Simulation summary

Crystal & Space group & Functional & Remark & Result \\
\hline
Zn2Pt2MgSr & P-3m1 & r²SCAN & - & strontium 4d density of states at the Fermi energy per eV per strontium atom 0.45; platinum 5d density of states at the Fermi energy per eV per platinum atom 0.14; zinc 3d density of states at the Fermi energy per eV per zinc atom 0.007 \\
PbS2 & Pa-3 & r2SCAN+rVV10 & - & electron effective mass 0.98 m_e \\
Pu2CdRb3O9 & Cm & r²SCAN & - & electron effective mass 11.00 m_e \\
AgYOS & Pcca & r²SCAN & - & electron effective mass 1.50 m_e \\
PtPdRhW & P4mm & r²SCAN & - & avg. Bader charge (W) 0.97 e; avg. Bader charge (Rh) -0.37 e; avg. Bader charge (Pd) -0.07 e; avg. Bader charge (Pt) -0.53 e \\
Ga2Au5Ca & Immm & r²SCAN & - & mean Ca Bader volume 14.5 Å3; mean Au Bader volume 23.0 Å3; mean Ga Bader volume 14.2 Å3 \\
InPt2La & R-3m & r²SCAN & - & volume 22.4 Å³/atom \\
Bi7La3 & Cmmm & r2SCAN+rVV10 & - & shortest La–Bi bond length 3.39 angstrom; Bi–Bi nearest-neighbor distance 3.41 angstrom \\
Sn2In2Ba2As & C2/m & r²SCAN & - & lightness (L*) 77; a* 1; b* value -2; chroma C* 2 \\
Hg3Te2IBr & C2/m & r2SCAN+rVV10 & - & avg. Bader charge (Hg) 0.31 e; avg. Bader charge (Te) 0.09 e; avg. Bader charge (I) -0.52 e; avg. Bader charge (Br) -0.59 e \\
Sn2IrRhCa & P4/nmm & r²SCAN & - & avg. Bader charge (Ca) 1.47 e; avg. Bader charge (Rh) -0.81 e; avg. Bader charge (Ir) -1.56 e; avg. Bader charge (Sn) 0.45 e \\
V5Ru2 & C2/m & r²SCAN & - & 46 component of the elastic stiffness tensor in Voigt notation -1.5 GPa \\
In3SbSe2 & I4/mmm & r2SCAN+rVV10 & - & 11 component of the elastic stiffness tensor in Voigt notation 93.8 GPa; 12 component of the elastic stiffness tensor in Voigt notation 51.1 GPa; 13 component of the elastic stiffness tensor in Voigt notation 29.5 GPa; 33 component of the elastic stiffness tensor in Voigt notation 133 GPa; 44 component of the elastic stiffness tensor in Voigt notation 21.9 GPa; 66 component of the elastic stiffness tensor in Voigt notation 39.7 GPa \\
Ti4IrC2 & Cmcm & r²SCAN & - & avg. Bader charge (Ti) 1.54 e; avg. Bader charge (Ir) -2.17 e; avg. Bader charge (C) -1.99 e \\
InMg3N & Pm-3m & r²SCAN & - & R at λ = 450 nm 39 %; R at λ = 550 nm 57 %; R at λ = 633 nm 71 %; R at λ = 650 nm 71 % \\
LiSr2Al(CN2)4 & C2/c & r²SCAN & - & mean Li Bader volume 3.6 Å3; mean Sr Bader volume 17.6 Å3; mean Al Bader volume 3.9 Å3; mean C Bader volume 7.0 Å3; mean N Bader volume 19.4 Å3 \\
Pd8P2Te & C2/m & r²SCAN & metallic, and in good metals electrons carry most of the heat & B/G 4.61; longitudinal sound velocity 4.26 km/s; speed of sound (transverse waves) 1.75 km/s; mean sound velocity vm 1.98 km/s; θD 236 K; minimum lattice thermal conductivity 0.69 W/m-K \\
Au8Pd2Y & C2/m & r²SCAN & - & DOS at EF with SOC 0.38 per eV per atom \\
PtPd6Fe2 & P2_1/c & r²SCAN & - & E_form -0.11 eV per atom \\
CrAg2NaCl6 & P2_1/c & r2SCAN+U & - & principal EFG component Vzz at the Na site 0.43 ×10²¹ V/m²; asymmetry parameter η of the Na EFG tensor 0.94; abs(CQ) for Na 1.07 MHz; highest Na NQR frequency 0.609 MHz; principal EFG component Vzz at the Ag site -5.37 ×10²¹ V/m²; asymmetry parameter η of the Ag EFG tensor 0.36 \\
Rb3H3As2O8 & P1 & r²SCAN & - & density-of-states mass of conduction electrons 0.50 m_e; CB effective density of states at 300 K 8.8e+18 cm^-3; energy separation to the next conduction band 1.70 eV; effective hole mass 18 m_e; valence-band density-of-states effective mass 12 m_e; effective density of states at the valence band edge at 300 K 1.1e+21 cm^-3 \\
ScCuCaTe3 & Cmcm & r2SCAN+rVV10 & - & density-of-states mass of conduction electrons 0.91 m_e; CB effective density of states at 300 K 2.2e+19 cm^-3; energy separation to the next conduction band 0.09 eV; effective hole mass 0.47 m_e; valence-band density-of-states effective mass 0.85 m_e; effective density of states at the valence band edge at 300 K 2e+19 cm^-3 \\
C11H12CuMoN2O9P2 & P-1 & r2SCAN+rVV10 & - & principal EFG component Vzz at the Cu site -10.1 ×10²¹ V/m²; asymmetry parameter η of the Cu EFG tensor 0.06; abs(CQ) for Cu 53.8 MHz; highest Cu NQR frequency 26.9 MHz; principal EFG component Vzz at the Mo site -7.59 ×10²¹ V/m²; asymmetry parameter η of the Mo EFG tensor 0.48 \\
PuCrNaO6 & C2/c & r2SCAN+U & - & principal EFG component Vzz at the Na site -1.13 ×10²¹ V/m²; asymmetry parameter η of the Na EFG tensor 0.99; abs(CQ) for Na 2.84 MHz; highest Na NQR frequency 1.63 MHz; principal EFG component Vzz at the Cr site 3.26 ×10²¹ V/m²; asymmetry parameter η of the Cr EFG tensor 0.60 \\
α-VTeO4 & - & r2SCAN+U+rVV10 & - & opposite-spin valence band edge below the VBM 1.64 eV; onset of opposite-spin states above the bottom of the conduction band 0.31 eV \\
AlGa3Au4Ca2 & P-4m2 & r²SCAN & - & Au 5d orbital occupancy per atom 9.6; centroid of the occupied Au 5d PDOS (EF = 0) -5.28 eV; Ga 4s orbital occupancy per atom 1.4; centroid of the occupied Ga 4s PDOS (EF = 0) -6.58 eV; Ga 4p orbital occupancy per atom 2.6; centroid of the occupied Ga 4p PDOS (EF = 0) -3.18 eV \\
ScInTe3 & Cmc21 & GW (G0W0 from r2SCAN) & - & theoretical Eg 1.48 eV \\
AuPd6Ti2 & C2/m & r²SCAN & - & volume 15.2 Å³/atom \\
Sn3Mg5K2 & I4/mmm & r²SCAN & - & DOS at EF with SOC 0.30 per eV per atom \\
Co2LaSb2 & P4/nmm & r²SCAN & - & lightness (L*) 70; a* 3; b* value -1; chroma C* 3 \\
Nb4CuS8 & P6_3/mmc & r²SCAN & - & interband ε2 at 0.5 eV 33; interband ε2 at 0.75 eV 11; interband ε2 at 1 eV 4.4; interband ε2 at 1.25 eV 4.7; interband ε2 at 1.5 eV 2.2; interband ε2 at 2 eV 2.3 \\
Sn3Au8Ca & R3m & r²SCAN & - & C_abs/V of a small sphere in water (400–700 nm) 16 μm²/μm³; C_abs/V of a small sphere in water (700–1350 nm) 4.0 μm²/μm³ \\